Simulation summary

With r2SCAN+rVV10, we obtain for the (22-1) surface of NaMg2BiSe in P21/c a surface energy of 0.48 J/m2.
Calculations on cubic W2HfO8 with r2SCANh yield a volume of 17.4 Å³/atom.